Simulation summary

formula  space group  system  functional  remark  work function φ [eV]
Mg₃La₂Pd₂(100) slab  C2/m  14.4 Å thick film  mBEEF  -  3.0
BaPtBi3  Pmn21  (010) surface, 13.1 Å film  DFT-HSE06  -  3.2
Ta₄GaAlC₂(112̄0) slab  P6̄m2  4.6 Å thick film  DFT-HSE06  -  3.8
AuCu₅Sn₆(112̄0) slab  R3̄  10.8 Å thick film  DFT-r2SCAN  -  4.5
In₆TeS₂Se₃  -  Cl_Se (site 1 of 3) in a sheet, 11.1% Cl-doped  DFT-r2SCAN  doubtful  3.9
Hf₂ZrS₄Se₂  -  Va_Zr⁰ in a sheet, 36-atom supercell  SCAN  -  6.6
SrMg₂AuGa(100) slab  I4mm  8.9 Å thick film  DFT-r2SCAN  -  3.4
Pd₄Al(001) slab  P2₁3  13.2 Å thick film  DFT-r2SCAN  -  4.6
BaMg₂Zn₂Ge₂(112̄0) slab  R3̄m  6.7 Å thick film  DFT-PBEsol  -  3.5
Sc3Pd7  C2/m  (100) surface, 21.1 Å film  DFT-HSE06  -  3.7
Nb₅Al(010) slab  Cmmm  6.8 Å thick film  DFT-HSE06  -  4.9
ZrCrGe(101̄0) slab  P6̄2m  17.5 Å thick film  DFT-r2SCAN  doubtful  3.8
HfTaAu(100) slab  P4/nmm  10.3 Å thick film  optB88-vdW  -  4.1
RuRh₂(112̄0) slab  P3̄m1  6.7 Å thick film  optB86b-vdW  -  4.7
BaPdAg₂In₄(101̄0) slab  R3̄m  4.0 Å thick film  optPBE-vdW  -  3.9
Ga₃NAsSb(100) slab  Imm2  3.7 Å thick film  r²SCAN+SOC  -  4.5